- rearranged form of amorphous Al2O3 with OH, then modified (added HCl: 0.9 per nm²), recoil ejection of AlCl from the surface, kick along the outward normal to the group fragment of 1 Al and 1 Cl as a whole, which has 4 Al-O bonds to the surface and whose Al lies 2.50 Å below the highest atom, 1.11 nm² cell at 0 K: r²SCAN molecular dynamics (remark: not checked against measurements; a learned potential made the glass; it's so stretched that it may come apart) outward kinetic energy left to the fragment of 1 Al and 1 Cl once it has escaped (estimated after a recoil of 20.39 eV) 2.30 eV